According to HSE06 on r2SCAN geometries, the O atom (of those within 4 Å) whose 1s level changes most at an O vacancy (charge +2) in amorphous InGaZnO4 of low density (5.53 g/cm³) (remark: such values missed their lab check; a learned potential made the glass; some sites include a lasting rearrangement of the glass) has a ¹⁷O NMR quadrupolar coupling magnitude abs(C_Q), averaged over 32 sites of 4.41 MHz, a minimum magnitude of the ¹⁷O quadrupolar coupling constant C_Q over 32 sites of 1.76 MHz, a max abs(C_Q) of ¹⁷O over 32 sites of 7.17 MHz, a SD (1σ) of abs(C_Q) for ¹⁷O over 32 sites of 1.57 MHz, a mean magnitude of the ¹⁷O quadrupolar coupling constant C_Q over the 5 sites coordinated by 2 In and 1 Ga of 5.84 MHz and a size of the quadrupole coupling C_Q of ¹⁷O (mean over the 3 sites where it's bonded to 2 In, 1 Ga and 1 Zn) of 4.06 MHz.